DFT results

Task: estimate the DFT (r2SCAN) result for tetragonal intermetallic Mg2Zr2Nb in I4/mmm.
Answer: net magnetic moment 0.00 μB/atom